DFT results

Calculations on dissociative ionization of gaseous RhI by electron impact to give Rh + I⁺ + 2 e⁻ with CCSD(T)//ωB97X-D3(BJ) (remark: not checked against measurements; includes a large, rough spin-orbit shift; a ground state's spin is unsure; an atom's spin-orbit lowering may be too small) yield a 0 K thermochemical limit for the reaction of 12.83 eV. Calculations on a Mn_{La} center in A-lanthanum oxide (in its lowest form at each charge) with r²SCAN (remark: the supercell may bias an open shell's anisotropy; not checked against measurements) yield a dE_f/dε for biaxial strain in the (001) plane, tension positive, q = 0 of -9 meV/%, a lowest slope of formation energy vs. tensile strain among defect orientations, uniaxial stress along [100], charge 0 of -39 meV/% and a strain derivative of the defect formation energy for uniaxial stress along [100] (tensile strain positive), charge state 0, maximum over defect orientations of 19 meV/%. With r²SCAN, we obtain for a Ga atom (bonded to 4 O; 2.16 Å from the defect) at an O vacancy (charge +2; the missing O was bonded to 1 In, 1 Ga and 1 Zn; nearest metals Ga at 2.2 Å, In at 2.3 Å, Zn at 2.3 Å, Zn at 2.7 Å and Zn at 3.2 Å) in amorphous phase of InGaZnO4 (3 K/ps quench) (remark: such values missed their lab check; a learned potential made the glass) a ⁷¹Ga quadrupolar coupling constant C_Q of 30.0 MHz and a quadrupolar asymmetry parameter η_Q of 0.51. With rev-vdW-DF2//r²SCAN+rVV10, we obtain for TiCl4 on clean GaAs(110) (coverage 0.74 per nm², intact) (remark: the same calculation in r2SCAN+rVV10 missed its lab check) an adsorption energy (negative if bound) of -0.71 eV. Calculations on gaseous GeH(OH)3⁻ (doublet, anion of: trihydroxygermane) with ωB97X-D3(BJ) (remark: the ion is at best metastable) yield a r(Ge-H) (center to ligand) of 1.639 angstrom, a shortest central atom–ligand distance d(Ge–O) of 1.834 angstrom, a largest Ge–O separation between centre and ligand of 1.970 angstrom, a θ_min(H–Ge–O) of 94 degrees, a largest angle subtended at Ge by H and O of 172 degrees and a smallest O–Ge–O bond angle of 90 degrees. With RPBE, we obtain for a B_{Ru} center in hexagonal ruthenium in P6_3/mmc, #194 (remark: not checked against measurements) a site energy of B relative to its most favourable site, E_f − E_f,min of 1.06 eV. Calculations on a Ga atom (bonded to 4 O; 3.81 Å from the defect) at an O vacancy holding one H (charge +1; as H on metal; the missing O was bonded to 1 Ga and 2 Zn; nearest metals Ga at 1.8 Å, Zn at 1.9 Å, Zn at 2.3 Å, Zn at 2.6 Å and Ga at 3.3 Å) in amorphous In-Ga-Zn oxide (In:Ga:Zn = 1:3:6) with r²SCAN (remark: such values missed their lab check; a learned potential made the glass) yield a ⁷¹Ga quadrupolar coupling constant C_Q of -22.2 MHz and a quadrupolar asymmetry parameter η_Q of 0.87. With PBEsol + Landauer transport, we obtain for the C-doped Σ3 (110) twist grain boundary of bcc Mo (interstitial, 2.37 solute atoms per nm²) (remark: the same calculation in r2SCAN missed its lab check on pure metals' clean boundaries; may not be converged) a Δγ_GB (specific resistance change from the clean GB) of 0.088 fΩ m², a resistance–area product (RA) of 0.829 fΩ m², a ⟨R⟩, average electron reflection probability of 49.8 % and a conductance per area from the Landauer formula of 0.6010 ×10¹⁵ S/m². With transition-state theory on rev-vdW-DF2//r²SCAN+rVV10, we obtain for bis(ethylcyclopentadienyl)ruthenium adsorbed on a full inhibitor layer of ethanol (bound by EtOH → C2H5O* + ½ H2; 5.4 per nm²) on clean Co(0001) (1.47 nm² cell, gas at 10 Pa) (remark: not checked against measurements; with estimated vibrations) a base-10 logarithm of the equilibrium fractional coverage of the intact adsorbate at 250 °C, without reactions of -9.9. With r²SCAN, we obtain for Cu3Au-type Ir3Sc (r2SCAN structure) a v_F (Fermi-surface average) of 5.32 ×10⁵ m/s. With HSE06, we obtain for oxygen vacancy with incorporated chlorine near the interface between amorphous Al2O3 and the amorphous In3GaZn2O8 beneath it (0.4 Å into the amorphous Al2O3 from interface 1) (remark: one site in one model; a lower structure may be missing; not checked against measurements) a binding energy of Cl relative to a free Cl atom (positive if bound), Fermi level at the VBM of amorphous In3GaZn2O8 of -0.03 eV, a binding energy with respect to atomic Cl (positive = exothermic binding) at E_F = E_V + E_g/2 of amorphous In3GaZn2O8 of 1.10 eV and an energy required to remove the Cl atom to a free atom, with the Fermi level at the CBM of amorphous In3GaZn2O8 of 2.23 eV. With PBE0-D3(BJ), we obtain for the gas-phase reaction InH2(nPr) → InH3 + propene an absolute wavenumber of the transition state's imaginary normal mode of 876 cm-1, a breaking C-H bond length in the transition state of 1.683 angstrom, a breaking In-C bond length in the transition state of 2.354 angstrom and a forming In-H bond length in the transition state of 1.857 angstrom. With rev-vdW-DF2, we obtain for the reaction Al(EtCp)* → Al* + (EtCp)* on Al-terminated RuAl(100) (remark: this method puts whole depositions too far uphill) a reaction energy for separately adsorbed reactants and products of -0.33 eV. Calculations on an N vacancy in the near-interface region of SiO2 on polar-face GaN (3.9 Å into the GaN from interface 1, the Ga face, (0001), of GaN against SiO2, at a site bonded to 4 Ga) with HSE06 (remark: one site in one model; not converged with the cell's size; this method missed its lab check) yield a U_eff = E(q+1) + E(q−1) − 2E(q) at q = +2 of -0.10 eV. Calculations on the gas-phase reaction SiCpCl3 → SiCpCl2 + Cl with r²SCAN-D4//PBE0-D3(BJ) yield a BDE at 298 K of 450.6 kJ mol⁻¹. Calculations on CO adsorbate on θ-TaN(0001) with 100% NH occupancy of the next N layer sites (coverage 1.12 per nm², intact) with r²SCAN+rVV10 (remark: an idealized termination; a bond of the surface opens) yield a d_min(C_ads-N_surf) of 1.22 angstrom and a largest C-O bond length change upon adsorption of 0.042 angstrom. With RPBE//r²SCAN+rVV10, we obtain for the reaction N-AlCl2* + NH3 → N-AlCl(NH2)* + HCl (co-reactant's ligand exchange; following N-H* + AlCl3 → N-AlCl2* + HCl; the grafted Al is bonded to one N and two NH2 of the surface) on β-Si3N4 (0001) surface with NH2 and NH densities of 6.0 and 6.0 nm⁻², respectively (1.50 nm² cell) (remark: r2SCAN+rVV10 missed its lab check on barriers) an activation energy referenced to an intermediate of 0.88 eV, a transition state energy with respect to the isolated reactants of 0.83 eV, a reverse barrier height with respect to an intermediate of 0.92 eV and an overall reaction barrier, maximum energy rise from any state to a subsequent state, including product desorption of 1.37 eV. With detailed balance with unit sticking on rev-vdW-DF2, we obtain for SiH3N(C(CH3)(NCH3))(CH3) on a (111)-oriented Cu surface (remark: this method missed its lab check on binding energies; some starts fell apart, so it may be short-lived) a lg(k_des/s⁻¹) at T = 200 °C of 10.0, a lg(k_des/s⁻¹) at T = 300 °C of 11.6 and a lg(k_des/s⁻¹) at T = 400 °C of 12.8. With HSE06 on r²SCAN geometries, we obtain for a Ga atom (neighbours O at 1.85, 1.89, 1.95 and 2.02 Å; H at 1.64 Å; nearest metal Ga at 3.17 Å; 1.64 Å from the defect) at interstitial H (charge -1; as H on metal; nearest metals Ga at 1.6 Å, Ga at 1.7 Å, Ga at 2.5 Å, Ga at 2.6 Å and Ga at 3.2 Å) in amorphous Ga2O3 (remark: such values missed their lab check; a learned potential made the glass; usually not the lowest form at this charge) a ⁷¹Ga quadrupolar coupling constant C_Q of -21.5 MHz and a quadrupolar asymmetry parameter η_Q of 0.62. With r²SCAN, we obtain for a Zn atom (bonded to 4 O; 3.21 Å from the defect) at an O vacancy (charge 0; the missing O was bonded to 1 In and 2 Ga; nearest metals Ga at 1.6 Å, Ga at 1.6 Å, In at 2.1 Å, Zn at 3.2 Å and In at 3.2 Å) in a-InGaZnO (In:Ga:Zn = 2:1:1) (remark: such values missed their lab check; a learned potential made the glass; the sign means little, as η is near 1) a ⁶⁷Zn quadrupolar coupling constant C_Q of -26.1 MHz and a quadrupolar asymmetry parameter η_Q of 0.95. Calculations on N on O's site in amorphous In-Ga-Zn oxide (In:Ga:Zn = 1:4:1) (at an O site originally bonded to Ga at 1.83 Å, Ga at 1.87 Å, In at 2.25 Å) with HSE06 (relaxed in HSE06) (remark: a learned potential made the glass; not checked against measurements, and a related check on crystals missed; one site in one model) yield a U_eff of 0.77 eV. Calculations on the reaction NH3(g) → NH2* + H* (dissociative adsorption) at two top atoms that surface each other across a trough (bare Si and bare Si) on otherwise H-passivated Si(110) surface (1.25 nm² cell) with transition-state theory on HSE06-D3(BJ)//r²SCAN+rVV10 (remark: r2SCAN+rVV10 missed its lab check on barriers) yield a log10 of the rate coefficient in s⁻¹ for crossing the barrier out of the adsorbed state at 400 °C of 11.8, a log10 of the rate coefficient in s⁻¹ for crossing the barrier out of the adsorbed state at 600 °C of 12.1, a log10 of the rate coefficient in s⁻¹ for crossing the barrier out of the adsorbed state at 800 °C of 12.3 and a log10 of the rate coefficient in s⁻¹ for crossing the barrier out of the adsorbed state at 1000 °C of 12.4. With r²SCAN ΔSCF on r²SCAN+rVV10 geometries, we obtain for an N atom (bonded to 2 C and Si, and to Al of the surface) of intact adsorbed SiH3(NMe2) on bare, unpassivated (110) NiAl (coverage 1.08 per nm²) (remark: not checked against measurements) a core-level N 1s binding-energy shift (relative to N bonded to 2 C and Si in gaseous SiH3(NMe2), after adding the adsorbate-free surface's work function) of -0.25 eV, an initial-state part of the N 1s shift (relative to N bonded to 2 C and Si in gaseous SiH3(NMe2), after adding the adsorbate-free surface's work function) of 2.39 eV and a final-state (screening) part of the N 1s shift (relative to N bonded to 2 C and Si in gaseous SiH3(NMe2), after adding the adsorbate-free surface's work function) of -2.64 eV. Calculations on Nb on Si's site in alpha-quartz SiO2 in P3221 (charge -1, spin 1, about C2 symmetry, nucleus: Si with 4 O at 1.58 to 1.63 Å, 3.2 Å from the atom with the most spin, mean of 2 alike) with DD-PBE0 on HSE06 geometries yield a Voronoi spin population of the atom of 0.006 electrons.